Calculated properties

compound & symmetry & case & functional & remark & result \\
\hline
Li$_{13}$Sn$_5$ & P$\bar{3}$m1, #164 & r2SCAN-relaxed structure & DFT (r2SCAN) & - & average Fermi velocity 8.06 ×10⁵ m/s \\
the gas-phase dissociative ionization e⁻ + MnO2Cl → MnOCl + O⁺ + 2 e⁻ & - & - & r2SCAN-D4//ωB97X-D3(BJ) & not checked against measurements; a ground state's spin is unsure & thermochemical onset at 0 K 18.38 eV \\